Task: estimate the vdW-DF-C09 result for ordered CaZn0.75Cd0.25Si [Imm2] (remark: doubtful: it includes the strain energy of another functional's geometry).
Answer: mixing energy relative to CaZnSi and CaCdSi in the P63/mmc structure 10.40 meV per atom